DFT (PBEsol) run on Hf₃Pd₂Zn in P4mm finished: resistivity times mean free path, ρλ (in the basal plane) = 12.93 10⁻¹⁶ Ω m², resistivity times mean free path, ρλ (along c) = 36.95 10⁻¹⁶ Ω m², Poisson's ratio (Hill average) = 0.350, longitudinal speed of sound in a polycrystal = 4.069 km/s, transverse speed of sound in a polycrystal = 1.955 km/s, elastic Debye temperature = 251.8 K
DFT (PBEsol) run on Sc₃RuCu₂ in P4/mmm finished: resistivity times mean free path, ρλ (in the basal plane) = 10.43 10⁻¹⁶ Ω m², resistivity times mean free path, ρλ (along c) = 8.886 10⁻¹⁶ Ω m², Poisson's ratio (Hill average) = 0.300, longitudinal speed of sound in a polycrystal = 5.438 km/s, transverse speed of sound in a polycrystal = 2.906 km/s, elastic Debye temperature = 380.8 K
DFT (PBEsol) run on SrPt₃Ga₂ in P6/mmm finished: resistivity times mean free path, ρλ (in the basal plane) = 36.91 10⁻¹⁶ Ω m², resistivity times mean free path, ρλ (along c) = 7.178 10⁻¹⁶ Ω m², Poisson's ratio (Hill average) = 0.293, longitudinal speed of sound in a polycrystal = 4.354 km/s, transverse speed of sound in a polycrystal = 2.357 km/s, elastic Debye temperature = 298.5 K
AM05 run on Pt₂Ag in P-3m1 finished: resistivity times mean free path, ρλ (in the basal plane) = 5.247 10⁻¹⁶ Ω m², resistivity times mean free path, ρλ (along c) = 8.976 10⁻¹⁶ Ω m²
DFT (PBEsol) run on BaRhSi₃ in I4mm finished: resistivity times mean free path, ρλ (in the basal plane) = 19.25 10⁻¹⁶ Ω m², resistivity times mean free path, ρλ (along c) = 16.13 10⁻¹⁶ Ω m², Poisson's ratio (Hill average) = 0.274, longitudinal speed of sound in a polycrystal = 5.511 km/s, transverse speed of sound in a polycrystal = 3.073 km/s, elastic Debye temperature = 383.1 K
DFT (r2SCAN) run on V2W in I4/mmm finished: resistivity times mean free path, ρλ (in the basal plane) = 4.608 10⁻¹⁶ Ω m², resistivity times mean free path, ρλ (along c) = 6.595 10⁻¹⁶ Ω m²
SOGGA11 run on Ta₂RhPd in P4/mmm finished: resistivity times mean free path, ρλ (in the basal plane) = 6.985 10⁻¹⁶ Ω m², resistivity times mean free path, ρλ (along c) = 8.102 10⁻¹⁶ Ω m²
DFT (r2SCAN) run on WO₂ (tungsten dioxide) in Fm-3m, +1% biaxial strain in the (001) plane, other dimensions held finished: resistivity times mean free path, ρλ (in the basal plane) = 5.679 10⁻¹⁶ Ω m², resistivity times mean free path, ρλ (along c) = 5.184 10⁻¹⁶ Ω m², energy relative to the unstrained cell = 4.083 meV/atom, mean in-plane stress, positive in tension = 6.296 GPa
DFT (PBEsol) run on VSiC₂ in R3m, on the lattice of MoSiC2 finished: resistivity times mean free path, ρλ (in the basal plane) = 16.36 10⁻¹⁶ Ω m², resistivity times mean free path, ρλ (along c) = 11.53 10⁻¹⁶ Ω m²
DFT (PBEsol) run on SrNiCuAl in R3m finished: resistivity times mean free path, ρλ (in the basal plane) = 8.812 10⁻¹⁶ Ω m², Poisson's ratio (Hill average) = 0.295, longitudinal speed of sound in a polycrystal = 4.590 km/s, transverse speed of sound in a polycrystal = 2.476 km/s, elastic Debye temperature = 303.9 K
DFT (PBEsol) run on VTiSi in P4/nmm finished: resistivity times mean free path, ρλ (in the basal plane) = 9.574 10⁻¹⁶ Ω m², resistivity times mean free path, ρλ (along c) = 18.58 10⁻¹⁶ Ω m², Poisson's ratio (Hill average) = 0.347
DFT (PBEsol) run on SrRuGa in P4/nmm finished: resistivity times mean free path, ρλ (in the basal plane) = 16.55 10⁻¹⁶ Ω m², resistivity times mean free path, ρλ (along c) = 30.75 10⁻¹⁶ Ω m², Poisson's ratio (Hill average) = 0.277, longitudinal speed of sound in a polycrystal = 3.474 km/s, transverse speed of sound in a polycrystal = 1.931 km/s, elastic Debye temperature = 224.7 K
DFT (PBEsol) run on Ca2Pd3Zn in R-3m finished: resistivity times mean free path, ρλ (in the basal plane) = 20.82 10⁻¹⁶ Ω m², resistivity times mean free path, ρλ (along c) = 14.20 10⁻¹⁶ Ω m², Poisson's ratio (Hill average) = 0.316, longitudinal speed of sound in a polycrystal = 4.600 km/s, transverse speed of sound in a polycrystal = 2.385 km/s, elastic Debye temperature = 302.1 K
DFT (PBEsol) run on Hf4RhPd in P4/mmm finished: resistivity times mean free path, ρλ (in the basal plane) = 11.19 10⁻¹⁶ Ω m², resistivity times mean free path, ρλ (along c) = 14.03 10⁻¹⁶ Ω m², Poisson's ratio (Hill average) = 0.329, longitudinal speed of sound in a polycrystal = 4.108 km/s, transverse speed of sound in a polycrystal = 2.075 km/s, elastic Debye temperature = 261.9 K
DFT (PBEsol) run on TaZrVN₃ in P-6 finished: resistivity times mean free path, ρλ (in the basal plane) = 25.02 10⁻¹⁶ Ω m², resistivity times mean free path, ρλ (along c) = 13.01 10⁻¹⁶ Ω m², Poisson's ratio (Hill average) = 0.267, longitudinal speed of sound in a polycrystal = 7.188 km/s, transverse speed of sound in a polycrystal = 4.056 km/s, elastic Debye temperature = 607.0 K
DFT (r2SCAN) run on Zr2Mg in I4/mmm, on the lattice of Zr2Cd finished: resistivity times mean free path, ρλ (in the basal plane) = 11.54 10⁻¹⁶ Ω m²
DFT (r2SCAN) run on NiCu₂ in I4/mmm finished: resistivity times mean free path, ρλ (in the basal plane) = 6.048 10⁻¹⁶ Ω m², resistivity times mean free path, ρλ (along c) = 8.577 10⁻¹⁶ Ω m²
DFT (r2SCAN) run on ordered InTe₀.₅Se₀.₅ in P4mm finished: resistivity times mean free path, ρλ (in the basal plane) = 12.30 10⁻¹⁶ Ω m², resistivity times mean free path, ρλ (along c) = 21.17 10⁻¹⁶ Ω m²
DFT (r2SCAN) run on rocksalt zirconium nitride, +3% biaxial strain in the (111) plane finished: resistivity times mean free path, ρλ (in the basal plane) = 7.151 10⁻¹⁶ Ω m², resistivity times mean free path, ρλ (along c) = 7.024 10⁻¹⁶ Ω m², energy relative to the unstrained cell = 28.40 meV/atom, mean in-plane stress, positive in tension = 12.68 GPa
AM05 run on Ag (silver), +1.6% uniaxial strain along [111] finished: resistivity times mean free path, ρλ (in the basal plane) = 8.377 10⁻¹⁶ Ω m², resistivity times mean free path, ρλ (along c) = 8.491 10⁻¹⁶ Ω m², energy relative to the unstrained cell = 1.693 meV/atom, uniaxial stress, positive in tension = 2.380 GPa
DFT (r2SCAN) run on MgIrCu₂ in P4/mmm finished: resistivity times mean free path, ρλ (in the basal plane) = 8.883 10⁻¹⁶ Ω m², resistivity times mean free path, ρλ (along c) = 7.957 10⁻¹⁶ Ω m²
DFT (r2SCAN) run on MgSc₂Ni in P4/mmm finished: resistivity times mean free path, ρλ (in the basal plane) = 11.90 10⁻¹⁶ Ω m², resistivity times mean free path, ρλ (along c) = 11.89 10⁻¹⁶ Ω m²
DFT (PBEsol) run on Ti2AgNiAl2 in P-6m2 finished: resistivity times mean free path, ρλ (in the basal plane) = 31.68 10⁻¹⁶ Ω m², resistivity times mean free path, ρλ (along c) = 4.202 10⁻¹⁶ Ω m², Poisson's ratio (Hill average) = 0.314, longitudinal speed of sound in a polycrystal = 5.960 km/s, transverse speed of sound in a polycrystal = 3.103 km/s, elastic Debye temperature = 420.5 K
DFT (r2SCAN) run on TiZnGa in P-6m2 finished: resistivity times mean free path, ρλ (in the basal plane) = 45.76 10⁻¹⁶ Ω m², resistivity times mean free path, ρλ (along c) = 9.081 10⁻¹⁶ Ω m²